r2SCAN+rVV10 predicts that the 2D heterostructure InOCl/ZrSe3 has an areal binding energy of 10.8 meV Å⁻², an interlayer spacing of 3.42 Å and an interface dipole of -0.0162 eV.

r²SCAN predicts that the interface between IrSc and a-ZrO2 (remark: a learned potential made the glass) has a work function of the separated electrode of 3.21 eV and an unrelaxed work of separation of 3.81 J/m^2.

r2SCAN+rVV10 predicts that P63/mmc MoS2(0001) on P-3m1 SrMg2Bi2(0001) has a W_sep of 0.449 J/m^2, a shortest nearest-neighbor distance across the interface of 2.78 Å and an interface dipole of 0.564 eV.

r²SCAN predicts that RuO2/GaP(110) has an areal energy density of the interface of -2.31 J/m^2.